Relaxed structures from a DFT study of Cu on Al's site at the As core of the 30° Shockley partial in AlAs (F-43m)

They can include metastable forms and reference structures, such as a clean host or a free molecule. Learned potentials proposed many of the starting structures, and made any amorphous part.

The defect in the dipole's cell (Al287As288Cu, charge -1, net moment 1 μB), relaxed in r2SCAN:
576
Lattice="21.4726 -19.6914 0.9582 20.3661 19.6914 -0.876 0 0 16.0645" pbc="T T T"
As 12.512 9.419 -0.374
Al 14.849 10.23 -0.252
Al 28.769 10.242 -0.316
As 17.218 6.142 -0.205
As 24.187 6.13 -0.177
Al 26.499 6.947 -0.233
Al 19.542 6.95 -0.173
As 19.513 9.407 -0.186
As 26.466 9.402 -0.236
Al 21.833 10.219 -0.182
As 14.876 12.694 -0.227
Al 17.21 13.51 -0.152
Al 24.145 13.49 -0.177
Al 17.284 3.687 -0.139
Al 24.257 3.674 -0.12
As 21.831 12.674 -0.146
As 24.16 15.938 -0.099
As 17.276 15.97 -0.062
Al 15.23 0.419 0.032
Al 22.065 0.398 0.027
Al 19.611 16.805 -0.039
As 12.988 -0.45 0.11
Al 26.906 -2.864 0.224
Al 13 -2.911 0.269
As 29.341 -6.955 0.386
As 31.691 -3.598 0.371
Al 10.737 -6.287 0.462
Al 31.669 -6.083 0.475
As 10.764 -3.876 0.467
As 8.399 -7.011 0.589
Al 6.094 -2.921 0.685
Al 34.047 -2.818 0.828
As 6.208 -0.498 0.894
Al 3.982 0.406 0.997
As 41.28 -0.424 1.07
Al 38.983 0.41 1.132
As 34.212 -0.374 1.227
As 4.269 2.859 1.23
Al 6.655 3.604 1.363
As 6.67 6.098 1.401
Al 34.547 3.751 1.477
As 34.586 6.201 1.511
As 32.238 3.022 1.634
Al 9.001 6.926 1.566
Al 11.345 10.266 1.612
As 9.513 -0.525 1.675
As 11.441 2.833 1.677
As 13.71 6.144 1.711
Al 29.955 7.011 1.656
As 29.938 9.456 1.673
Al 13.755 3.683 1.784
Al 27.724 3.682 1.827
As 20.708 6.133 1.843
As 27.664 6.143 1.769
Al 23.026 6.948 1.832
Al 16.038 6.957 1.79
As 16.023 9.417 1.768
As 22.994 9.404 1.822
Al 18.351 10.23 1.82
Al 25.309 10.222 1.781
As 25.302 12.675 1.813
As 30.079 -0.429 1.919
As 18.457 2.862 1.892
As 25.42 2.857 1.893
Al 20.775 3.676 1.903
As 18.365 12.689 1.857
Al 20.688 13.509 1.873
Al 23.061 16.804 1.939
As 23.253 -0.423 2.037
Al 11.731 0.401 2.019
Al 25.56 0.401 2.003
As 20.739 15.968 1.961
As 16.299 -0.411 2.096
Al 18.602 0.409 2.051
As 18.765 -16.817 2.211
Al 21.085 -15.993 2.178
As 21.077 -3.693 2.178
Al 16.428 -2.868 2.204
Al 23.395 -2.878 2.183
As 21.149 -13.53 2.252
Al 16.529 -12.689 2.309
Al 23.476 -12.717 2.266
As 23.495 -10.253 2.288
As 16.531 -10.233 2.33
Al 18.846 -9.422 2.287
Al 25.824 -9.44 2.333
As 18.821 -6.964 2.266
As 25.812 -6.976 2.299
Al 14.175 -6.157 2.344
Al 21.138 -6.151 2.251
As 14.13 -3.698 2.297
As 28.097 -3.691 2.272
Al 30.42 -2.831 2.308
Al 32.213 0.669 2.302
Al 28.14 -6.15 2.369
Al 9.527 -2.923 2.361
As 30.496 -10.282 2.473
Al 11.892 -9.443 2.461
As 11.875 -6.995 2.489
As 32.839 -6.945 2.515
Al 7.241 -6.186 2.609
Al 35.183 -6.157 2.729
As 7.244 -3.745 2.662
Cu 7.511 0.422 2.706
As 35.24 -3.696 2.817
Al 37.595 -2.885 2.912
As 2.844 -0.428 2.991
Al 0.561 0.416 3.036
As 37.819 -0.43 3.117
Al 35.518 0.374 3.216
As 7.874 2.735 3.352
As 35.667 2.857 3.445
Al 33.433 7 3.539
Al 10.165 3.602 3.618
As 10.196 6.091 3.599
As 12.518 9.426 3.643
Al 31.144 3.825 3.675
As 31.103 6.259 3.66
Al 12.515 6.95 3.697
Al 28.779 10.253 3.696
As 14.941 2.862 3.832
As 28.888 2.859 3.824
As 17.213 6.135 3.813
As 24.193 6.135 3.838
Al 19.538 6.949 3.844
Al 26.504 6.96 3.781
As 19.517 9.409 3.83
As 26.473 9.416 3.778
Al 14.85 10.24 3.765
Al 21.838 10.229 3.834
As 14.87 12.705 3.792
Al 24.166 13.518 3.835
As 21.948 2.857 3.919
Al 17.271 3.675 3.882
Al 24.256 3.677 3.893
As 21.848 12.689 3.869
Al 17.204 13.514 3.868
As 24.221 15.978 3.914
As 26.688 -0.423 4.045
Al 22.091 0.401 4.033
Al 28.992 0.381 3.963
As 17.258 15.973 3.963
Al 19.591 16.805 3.98
As 19.792 -0.419 4.051
Al 15.061 0.412 4.064
As 22.232 -16.814 4.179
Al 17.605 -15.995 4.233
Al 24.575 -16.002 4.194
As 17.603 -3.694 4.207
As 24.574 -3.7 4.213
Al 19.909 -2.875 4.177
Al 26.896 -2.87 4.247
As 12.723 -0.418 4.162
As 17.671 -13.529 4.301
As 24.637 -13.534 4.274
Al 19.988 -12.709 4.266
Al 26.975 -12.724 4.34
As 20.003 -10.246 4.292
Al 15.375 -9.425 4.349
Al 22.325 -9.432 4.291
As 15.351 -6.971 4.335
As 22.306 -6.971 4.267
Al 17.659 -6.151 4.275
Al 24.632 -6.158 4.293
Al 12.936 -2.87 4.286
As 27 -10.252 4.353
As 13.069 -10.249 4.437
As 29.345 -6.948 4.401
As 31.706 -3.587 4.383
Al 29.333 -9.427 4.455
Al 10.679 -6.121 4.473
Al 31.675 -6.077 4.489
As 10.62 -3.631 4.463
As 8.392 -6.988 4.602
Al 6.162 -2.822 4.697
As 6.42 -0.365 4.737
Al 34.085 -2.849 4.831
Al 32.282 0.668 4.891
Al 4.108 0.403 4.969
As 41.214 -0.422 5.099
Al 38.921 0.413 5.168
As 4.283 2.871 5.232
As 34.422 -0.441 5.261
Al 6.653 3.669 5.269
As 6.669 6.141 5.396
Al 34.57 3.755 5.477
As 34.595 6.204 5.528
Al 9.007 6.938 5.566
Al 11.347 10.271 5.626
As 11.402 2.801 5.709
As 32.281 3 5.654
As 13.698 6.125 5.731
Al 29.95 7.02 5.685
As 29.936 9.463 5.692
Al 13.736 3.657 5.813
Al 27.715 3.686 5.816
As 27.66 6.147 5.781
Al 16.03 6.947 5.807
Al 23.027 6.947 5.846
As 16.02 9.41 5.781
As 22.994 9.404 5.837
Al 18.349 10.226 5.835
Al 25.308 10.219 5.796
As 25.295 12.673 5.832
As 18.463 2.862 5.904
As 25.413 2.858 5.906
Al 20.779 3.676 5.917
As 20.71 6.133 5.857
As 18.367 12.686 5.869
Al 20.691 13.511 5.884
Al 23.065 16.814 5.934
As 16.315 -0.419 6.042
As 30.276 -0.363 5.961
Al 18.613 0.407 6.032
Al 25.528 0.401 6.034
As 20.745 15.97 5.966
As 23.23 -0.427 6.065
As 18.748 -16.815 6.229
Al 21.071 -15.989 6.192
As 21.074 -3.695 6.2
Al 16.428 -2.874 6.2
Al 23.391 -2.88 6.202
As 21.144 -13.526 6.268
Al 16.536 -12.686 6.324
Al 23.471 -12.708 6.277
As 23.495 -10.244 6.302
Al 18.847 -9.421 6.305
Al 25.825 -9.43 6.349
As 18.82 -6.963 6.287
As 25.821 -6.965 6.315
Al 14.179 -6.165 6.341
Al 21.137 -6.152 6.27
As 14.13 -3.709 6.269
As 28.122 -3.668 6.285
Al 30.451 -2.794 6.32
Al 11.638 0.397 6.251
As 16.533 -10.231 6.351
Al 11.892 -9.445 6.441
As 11.875 -6.998 6.426
Al 28.151 -6.134 6.384
As 30.499 -10.273 6.487
As 32.837 -6.941 6.532
Al 7.231 -6.193 6.626
Al 9.528 -2.993 6.608
As 7.219 -3.745 6.694
Al 35.18 -6.154 6.756
As 35.227 -3.692 6.859
Al 37.579 -2.876 6.94
As 2.855 -0.413 6.935
Al 7.325 0.438 6.903
Al 0.567 0.42 7.012
As 9.517 -0.59 7.234
As 37.768 -0.417 7.178
Al 35.468 0.436 7.306
As 7.779 2.852 7.328
As 35.666 2.895 7.474
Al 10.159 3.604 7.639
As 10.174 6.088 7.614
Al 33.428 7.007 7.552
Al 31.123 3.76 7.666
As 31.113 6.211 7.665
Al 12.505 6.944 7.712
As 12.513 9.421 7.658
Al 28.768 10.244 7.711
As 14.968 2.861 7.846
As 28.855 2.884 7.83
As 17.219 6.143 7.828
Al 26.499 6.947 7.799
As 19.515 9.41 7.846
As 26.466 9.404 7.794
Al 14.85 10.231 7.779
Al 21.836 10.226 7.85
As 14.877 12.695 7.806
Al 29.028 0.434 7.914
As 21.946 2.854 7.938
Al 17.285 3.687 7.894
Al 24.257 3.674 7.912
As 24.187 6.131 7.855
Al 19.543 6.953 7.859
As 21.836 12.683 7.886
Al 17.21 13.511 7.88
Al 24.151 13.504 7.852
As 24.171 15.96 7.93
As 26.726 -0.413 8.032
As 17.275 15.971 7.971
Al 19.609 16.807 7.993
As 12.982 -0.457 8.137
As 19.755 -0.417 8.073
Al 15.228 0.417 8.061
Al 22.065 0.397 8.058
As 22.233 -16.81 8.186
Al 24.572 -15.988 8.188
As 17.585 -3.689 8.223
As 24.583 -3.694 8.227
Al 19.896 -2.873 8.193
Al 17.611 -15.987 8.257
As 17.674 -13.523 8.321
As 24.634 -13.525 8.284
Al 19.99 -12.706 8.285
As 20.007 -10.244 8.309
Al 22.328 -9.429 8.308
As 22.312 -6.969 8.284
Al 24.636 -6.153 8.308
Al 17.649 -6.148 8.292
Al 13.007 -2.919 8.298
Al 26.907 -2.863 8.256
Al 26.972 -12.721 8.351
As 26.998 -10.25 8.37
As 13.049 -10.228 8.45
Al 15.364 -9.422 8.366
As 15.336 -6.965 8.352
As 29.342 -6.95 8.418
As 31.692 -3.595 8.404
Al 29.331 -9.428 8.471
Al 10.74 -6.299 8.484
Al 31.67 -6.08 8.508
As 10.769 -3.889 8.479
As 8.397 -7.005 8.61
Al 6.103 -2.889 8.727
Al 34.047 -2.817 8.861
As 6.15 -0.42 8.872
Al 3.91 0.44 8.999
As 41.273 -0.422 9.107
Al 38.978 0.412 9.168
As 34.214 -0.373 9.261
As 4.238 2.885 9.252
Al 6.602 3.68 9.322
As 6.656 6.145 9.42
Al 34.547 3.752 9.51
As 34.586 6.202 9.543
Al 9.001 6.933 9.591
Al 11.346 10.267 9.643
As 11.44 2.821 9.7
As 32.239 3.022 9.667
As 13.707 6.14 9.743
Al 29.955 7.009 9.685
As 29.938 9.454 9.699
As 9.587 -0.609 9.769
Al 13.761 3.679 9.818
As 27.664 6.142 9.8
Al 16.038 6.955 9.823
As 16.022 9.415 9.8
Al 25.309 10.22 9.812
As 25.3 12.674 9.843
As 18.459 2.861 9.924
As 25.42 2.857 9.925
Al 20.776 3.676 9.935
Al 27.724 3.681 9.859
As 20.708 6.133 9.875
Al 23.026 6.948 9.864
As 22.994 9.405 9.853
Al 18.351 10.23 9.853
As 18.365 12.69 9.889
Al 20.689 13.51 9.905
As 30.08 -0.429 9.952
Al 25.559 0.4 10.035
As 20.74 15.97 9.992
Al 23.062 16.804 9.968
As 16.302 -0.414 10.123
As 23.253 -0.424 10.068
Al 11.779 0.403 10.069
Al 18.605 0.408 10.081
As 18.762 -16.816 10.244
Al 21.08 -15.988 10.208
As 21.077 -3.694 10.21
Al 16.433 -2.871 10.234
Al 23.395 -2.879 10.215
As 21.146 -13.527 10.285
Al 16.53 -12.689 10.341
Al 23.472 -12.711 10.297
As 23.493 -10.249 10.321
Al 18.846 -9.422 10.319
As 18.821 -6.964 10.298
As 25.812 -6.973 10.333
Al 21.139 -6.152 10.283
As 14.136 -3.705 10.325
As 28.097 -3.689 10.305
Al 30.42 -2.83 10.34
Al 32.214 0.67 10.335
As 16.531 -10.233 10.363
Al 25.821 -9.435 10.367
Al 14.178 -6.164 10.374
Al 28.14 -6.148 10.402
Al 9.56 -3.01 10.409
As 30.496 -10.277 10.505
Al 11.894 -9.449 10.489
As 11.879 -7.003 10.514
As 32.839 -6.944 10.547
Al 7.241 -6.201 10.635
As 7.251 -3.753 10.685
Al 35.184 -6.157 10.762
As 35.24 -3.696 10.85
Al 7.493 0.413 10.767
Al 37.595 -2.884 10.945
As 2.841 -0.425 11.018
Al 0.553 0.417 11.073
As 37.82 -0.429 11.155
Al 35.52 0.375 11.252
As 7.82 2.82 11.319
As 35.667 2.859 11.479
Al 10.189 3.588 11.646
As 10.182 6.075 11.629
Al 33.433 7 11.572
Al 31.144 3.826 11.707
As 31.102 6.26 11.692
Al 12.509 6.94 11.729
As 12.513 9.418 11.675
Al 28.781 10.243 11.724
As 17.212 6.134 11.845
Al 26.504 6.957 11.812
As 26.472 9.412 11.809
Al 14.847 10.235 11.797
As 14.868 12.701 11.824
As 14.944 2.858 11.865
As 28.888 2.859 11.856
Al 17.274 3.675 11.914
Al 24.256 3.676 11.925
As 24.193 6.134 11.869
Al 19.538 6.948 11.877
As 19.516 9.408 11.862
Al 21.838 10.226 11.866
As 21.847 12.686 11.901
Al 17.203 13.512 11.9
Al 24.166 13.508 11.87
As 24.218 15.97 11.944
Al 28.991 0.381 11.996
As 21.949 2.856 11.951
As 17.259 15.972 11.995
Al 19.593 16.804 12.014
As 19.793 -0.42 12.082
As 26.687 -0.423 12.078
Al 15.082 0.409 12.099
Al 22.091 0.401 12.065
As 22.226 -16.812 12.212
Al 24.561 -15.989 12.227
As 17.603 -3.695 12.24
As 24.573 -3.7 12.247
Al 19.91 -2.876 12.209
As 12.75 -0.429 12.2
Al 17.605 -15.995 12.268
As 17.671 -13.528 12.335
As 24.631 -13.527 12.31
Al 19.988 -12.709 12.302
As 20.002 -10.246 12.326
Al 22.325 -9.432 12.327
As 22.306 -6.971 12.302
Al 17.659 -6.152 12.308
Al 24.632 -6.159 12.328
Al 12.953 -2.883 12.319
Al 26.896 -2.87 12.28
Al 26.967 -12.718 12.38
As 26.998 -10.249 12.389
Al 15.374 -9.426 12.382
As 15.351 -6.972 12.369
As 29.345 -6.948 12.434
As 31.706 -3.588 12.416
As 13.067 -10.248 12.47
Al 29.332 -9.427 12.49
Al 10.689 -6.149 12.507
Al 31.675 -6.078 12.522
As 10.644 -3.665 12.509
As 8.396 -6.999 12.627
Al 6.175 -2.899 12.745
As 6.434 -0.438 12.847
Al 34.084 -2.849 12.863
Al 32.281 0.668 12.924
Al 4.101 0.403 12.989
As 41.223 -0.424 13.14
Al 38.927 0.412 13.206
As 34.421 -0.441 13.294
As 4.273 2.862 13.26
Al 6.627 3.657 13.341
As 6.668 6.127 13.427
Al 34.57 3.756 13.51
As 34.594 6.205 13.562
Al 9.006 6.929 13.606
As 11.399 2.794 13.742
As 32.281 3.001 13.686
Al 29.95 7.019 13.717
As 29.935 9.462 13.725
Al 11.345 10.267 13.659
Al 13.737 3.656 13.844
Al 27.714 3.686 13.848
As 13.695 6.123 13.763
As 27.659 6.147 13.814
Al 16.029 6.946 13.839
As 16.019 9.408 13.813
Al 25.307 10.212 13.829
As 18.464 2.861 13.937
As 25.412 2.858 13.938
Al 20.78 3.675 13.949
As 20.71 6.131 13.889
Al 23.027 6.944 13.878
As 22.992 9.4 13.869
Al 18.348 10.225 13.867
As 18.367 12.685 13.901
As 25.294 12.663 13.865
Al 20.691 13.508 13.917
As 30.275 -0.363 13.994
As 20.747 15.968 13.998
Al 23.071 16.805 13.972
As 16.323 -0.419 14.079
As 23.229 -0.426 14.097
Al 18.619 0.407 14.066
Al 25.527 0.401 14.067
Al 21.075 -15.991 14.232
As 21.074 -3.694 14.234
Al 16.432 -2.875 14.236
Al 23.39 -2.88 14.235
As 18.751 -16.816 14.263
As 21.145 -13.528 14.303
Al 23.472 -12.711 14.32
As 23.496 -10.247 14.339
Al 18.846 -9.421 14.339
As 18.819 -6.963 14.321
Al 21.136 -6.152 14.303
As 14.134 -3.71 14.309
As 28.122 -3.67 14.317
Al 11.656 0.387 14.277
Al 16.535 -12.686 14.358
As 16.532 -10.23 14.385
Al 25.827 -9.436 14.389
As 25.821 -6.969 14.351
Al 14.18 -6.165 14.377
Al 28.15 -6.136 14.418
Al 30.45 -2.795 14.352
As 30.498 -10.281 14.519
Al 11.892 -9.447 14.478
As 11.877 -7 14.471
As 32.836 -6.944 14.564
Al 9.538 -3.014 14.64
Al 7.239 -6.225 14.661
As 7.236 -3.789 14.734
Al 35.179 -6.156 14.788
As 35.227 -3.694 14.891
Al 37.58 -2.877 14.973
As 2.896 -0.423 14.978
Al 0.595 0.414 15.05
Al 7.364 0.4 15.017
As 9.557 -0.614 15.223
As 37.768 -0.419 15.21
Al 35.469 0.436 15.338
As 7.784 2.828 15.367
As 35.666 2.895 15.506
As 10.173 6.081 15.649
Al 33.427 7.008 15.586
Al 10.162 3.595 15.683
Al 31.122 3.761 15.698
As 31.112 6.213 15.699
Al 12.503 6.941 15.746
Al 29.027 0.434 15.946
As 14.966 2.864 15.878
As 28.854 2.884 15.862
As 21.946 2.854 15.971
As 19.756 -0.416 16.109
As 26.725 -0.413 16.064
As 22.243 -16.816 16.221
Al 24.587 -16.006 16.246
Al 19.896 -2.872 16.227
Al 17.612 -15.988 16.291
As 24.64 -13.54 16.321
Al 19.99 -12.707 16.319
As 20.006 -10.245 16.342
Al 22.328 -9.43 16.343
As 22.311 -6.969 16.316
Al 24.636 -6.154 16.341
Al 17.648 -6.147 16.326
As 17.585 -3.688 16.259
As 24.583 -3.694 16.26
As 17.673 -13.524 16.353
Al 26.982 -12.748 16.402
As 27.002 -10.27 16.406
Al 15.363 -9.42 16.4
As 15.335 -6.963 16.389
As 13.047 -10.227 16.487
Al 29.331 -9.434 16.505
